Calculated properties

wurtzite-type GaN, (0001) thin film under -1% biaxial strain | r²SCAN+rVV10 | mean atomic charge of Ga from Bader analysis 1.67 e | mean atomic charge of N from Bader analysis -1.67 e